formula, space group, theory, result, experiment
BiTeI, P3m1, r²SCAN+rVV10, density 6.68 g/cm³; energy above competing phases -31 meV/atom; cohesive energy 2.58 eV/atom, density = 6.91 g/cm³ (experimental density)
ZrNiGe (zirconium nickel germanide), P6_3mc, DFT (PBE), density 7.37 g/cm³; cohesive energy 5.66 eV/atom; states at Fermi level 0.03 per eV per atom, -
half-Heusler MnNiAs, -, DFT (r2SCAN), density 7.10 g/cm³; cohesive energy 4.00 eV/atom; states at Fermi level 0.29 per eV per atom, -
RbTe (rubidium telluride), Pbam, r²SCAN+rVV10, density 4.58 g/cm³; energy above competing phases -26 meV/atom; cohesive energy 2.70 eV/atom, -
rhombohedral perovskite LaAlO3, -, DFT (r2SCAN), density 6.52 g/cm³; energy above competing phases -69 meV/atom; cohesive energy 6.82 eV/atom, "density = 6.51 g/cm³ (pseudocubic perovskite, single crystal, 298 K)"
PbGeTe2, R3m, r²SCAN+rVV10, density 7.29 g/cm³; cohesive energy 3.27 eV/atom, -
RhZn2 intermetallic, I4_1/amd, DFT (r2SCAN), density 9.54 g/cm³; energy above competing phases 27 meV/atom; cohesive energy 3.20 eV/atom; states at Fermi level 0.35 per eV per atom, -
K2PtRuO6, Imma, DFT (r2SCAN), density 5.68 g/cm³; cohesive energy 4.23 eV/atom; states at Fermi level 0.157 per eV per atom, -
Ca2ThBr6, P3m1, r²SCAN+rVV10, density 4.65 g/cm³; energy above competing phases 33 meV/atom; cohesive energy 4.24 eV/atom, -
Fe3Pd2Pt intermetallic, Pmmm, DFT (r2SCAN), density 11.56 g/cm³; energy above competing phases 52 meV/atom; cohesive energy 4.80 eV/atom; states at Fermi level 0.73 per eV per atom, -
LiY2C (lithium yttrium carbide), P-3m1, DFT (r2SCAN), density 3.53 g/cm³; cohesive energy 4.63 eV/atom; states at Fermi level 0.38 per eV per atom, -
Fe4AlCr3O12 (iron aluminum chromium oxide), R32, r²SCAN+U, density 5.08 g/cm³; energy above competing phases 10 meV/atom, -